| Formula | Symmetry | Theory | Result |
|---|---|---|---|
| monoclinic CuIrTeO6 | C2/c | r2SCAN+U | Vzz at the Ir nucleus 18.5 ×10²¹ V/m²; iridium electric field gradient (EFG) asymmetry parameter 0.19 |
| orthorhombic LaYAuSi3 | Fmmm | DFT-r2SCAN | Vzz at the Au nucleus 8.57 ×10²¹ V/m²; gold electric field gradient (EFG) asymmetry parameter 0.55; magnitude of the Au quadrupole coupling constant 113 MHz; highest-frequency Au NQR line 59.5 MHz |
| V2Pd5Au | Pbam | DFT-r2SCAN | Vzz at the Au nucleus -11.7 ×10²¹ V/m²; gold electric field gradient (EFG) asymmetry parameter 0.01 |
| monoclinic Ag2HgSnTe3S | Cm | r2SCAN+rVV10 | Vzz at the Hg nucleus 19.1 ×10²¹ V/m²; mercury electric field gradient (EFG) asymmetry parameter 0.16; magnitude of the Hg quadrupole coupling constant 179 MHz; highest-frequency Hg NQR line 89.8 MHz |
| trigonal Ca3Au2Zn2As4 | P-3m1 | DFT-r2SCAN | Vzz at the Au nucleus 45.9 ×10²¹ V/m²; gold electric field gradient (EFG) asymmetry parameter 0.00; magnitude of the Au quadrupole coupling constant 608 MHz; highest-frequency Au NQR line 304 MHz |
| monoclinic Ca4IrSn | C2/c | DFT-r2SCAN | Vzz at the Ir nucleus -37.4 ×10²¹ V/m²; iridium electric field gradient (EFG) asymmetry parameter 0.36; magnitude of the Ir quadrupole coupling constant 737 MHz; highest-frequency Ir NQR line 376 MHz |
| orthorhombic Hf3NiIr2ZnAl2 | Amm2 | DFT-r2SCAN | Vzz at the Ir nucleus 38.7 ×10²¹ V/m²; iridium electric field gradient (EFG) asymmetry parameter 0.10 |
| monoclinic SrCa4Zn2 | P2_1/m | DFT-r2SCAN | Vzz at the Sr nucleus -2.29 ×10²¹ V/m²; strontium electric field gradient (EFG) asymmetry parameter 0.85; magnitude of the Sr quadrupole coupling constant 16.9 MHz; highest-frequency Sr NQR line 2.64 MHz |
| tetragonal Ca2FeIr3Ga4 | P-4m2 | DFT-r2SCAN | Vzz at the Fe nucleus -0.05 ×10²¹ V/m² |
| CaIr2Al3 | Cmcm | DFT-r2SCAN | Vzz at the Ir nucleus -30.7 ×10²¹ V/m²; iridium electric field gradient (EFG) asymmetry parameter 0.00 |
| monoclinic Ba2PtGe | P2_1/m | DFT-r2SCAN | Vzz at the Pt nucleus -47.8 ×10²¹ V/m²; platinum electric field gradient (EFG) asymmetry parameter 0.11; germanium electric field gradient (EFG) asymmetry parameter 0.08 |
| orthorhombic Ag3Au2Ga3 | Cmcm | DFT-r2SCAN | Vzz at the Au nucleus 10.5 ×10²¹ V/m²; gold electric field gradient (EFG) asymmetry parameter 0.82; magnitude of the Au quadrupole coupling constant 139 MHz; highest-frequency Au NQR line 76.8 MHz |
| rhombohedral Hf2Ir3Si | R-3m | DFT-r2SCAN | Vzz at the Ir nucleus -15.1 ×10²¹ V/m²; iridium electric field gradient (EFG) asymmetry parameter 0.52 |
| monoclinic LiAuF4 (lithium tetrafluoroaurate) | C2/c | DFT-r2SCAN | Vzz at the Li nucleus 0.041 ×10²¹ V/m²; Vzz at the Au nucleus -22.3 ×10²¹ V/m²; gold electric field gradient (EFG) asymmetry parameter 0.22 |
| triclinic ZnAuF5 | P-1 | DFT-r2SCAN | Vzz at the Au nucleus -21.9 ×10²¹ V/m²; gold electric field gradient (EFG) asymmetry parameter 0.14 |
| AuGaTe2 | Ibam | r2SCAN+rVV10 | Vzz at the Au nucleus -41.1 ×10²¹ V/m²; gold electric field gradient (EFG) asymmetry parameter 0.01; magnitude of the Au quadrupole coupling constant 543 MHz; highest-frequency Au NQR line 272 MHz |
| K2Au2ThTe4 | C2/m | r2SCAN+rVV10 | Vzz at the Au nucleus 30.9 ×10²¹ V/m²; gold electric field gradient (EFG) asymmetry parameter 0.17 |
| BaCaPt8B2 | P6/mmm | DFT-r2SCAN | Vzz at the B nucleus -0.31 ×10²¹ V/m²; magnitude of the B quadrupole coupling constant 0.307 MHz; highest-frequency B NQR line 0.153 MHz |
| monoclinic Ba8PtAu2Zn | P2/m | DFT-r2SCAN | Vzz at the Zn nucleus 1.74 ×10²¹ V/m² |
| rhombohedral Ti2Pd3Au3 | R32 | DFT-r2SCAN | Vzz at the Au nucleus -20.3 ×10²¹ V/m²; gold electric field gradient (EFG) asymmetry parameter 0.00; magnitude of the Au quadrupole coupling constant 268 MHz; highest-frequency Au NQR line 134 MHz |
| Zr6PtC4 | Cmcm | DFT-r2SCAN | Vzz at the Pt nucleus -34.2 ×10²¹ V/m²; platinum electric field gradient (EFG) asymmetry parameter 0.65 |
| PtCu4Au4 | I4/mmm | DFT-r2SCAN | Vzz at the Au nucleus -8.81 ×10²¹ V/m²; gold electric field gradient (EFG) asymmetry parameter 0.06; magnitude of the Au quadrupole coupling constant 116 MHz; highest-frequency Au NQR line 58.3 MHz |
| tetragonal Sc2FeAu | P4/mmm | DFT-r2SCAN | Vzz at the Fe nucleus 0.43 ×10²¹ V/m² |
| Sc4PtGa3 | Pmm2 | DFT-r2SCAN | Vzz at the Pt nucleus 22.7 ×10²¹ V/m²; platinum electric field gradient (EFG) asymmetry parameter 0.16 |
| monoclinic Ag4Au2In | C2/m | DFT-r2SCAN | Vzz at the Au nucleus 19.4 ×10²¹ V/m²; gold electric field gradient (EFG) asymmetry parameter 0.11; magnitude of the Au quadrupole coupling constant 256 MHz; highest-frequency Au NQR line 128 MHz |
| tetragonal KAuTe2 | P4/mbm | r2SCAN+rVV10 | Vzz at the Au nucleus 26.5 ×10²¹ V/m²; gold electric field gradient (EFG) asymmetry parameter 0.29 |
| monoclinic Ca8Pt2Sb | C2/m | DFT-r2SCAN | Vzz at the Pt nucleus -8.30 ×10²¹ V/m²; platinum electric field gradient (EFG) asymmetry parameter 0.55 |
| Pd5AuP | P4/mmm | DFT-r2SCAN | Vzz at the Au nucleus 2.53 ×10²¹ V/m²; gold electric field gradient (EFG) asymmetry parameter 0.00; magnitude of the Au quadrupole coupling constant 33.4 MHz; highest-frequency Au NQR line 16.7 MHz |
| orthorhombic La5IrSb2 | Pnma | r2SCAN+rVV10 | Vzz at the Ir nucleus -9.99 ×10²¹ V/m²; iridium electric field gradient (EFG) asymmetry parameter 0.94; magnitude of the Ir quadrupole coupling constant 197 MHz; highest-frequency Ir NQR line 112 MHz |
| monoclinic Sr3IrO6 | P2_1/c | DFT-r2SCAN | Vzz at the Ir nucleus 2.90 ×10²¹ V/m²; iridium electric field gradient (EFG) asymmetry parameter 0.51; magnitude of the Ir quadrupole coupling constant 57.2 MHz; highest-frequency Ir NQR line 29.8 MHz |
| Ta2Mn2Ir2GaAl | P-4m2 | DFT-r2SCAN | Vzz at the Ir nucleus -2.51 ×10²¹ V/m²; iridium electric field gradient (EFG) asymmetry parameter 0.93 |
| orthorhombic Sc3OsC4 | Immm | DFT-r2SCAN | Vzz at the Os nucleus 42.3 ×10²¹ V/m²; osmium electric field gradient (EFG) asymmetry parameter 0.21; magnitude of the Os quadrupole coupling constant 880 MHz; highest-frequency Os NQR line 443 MHz |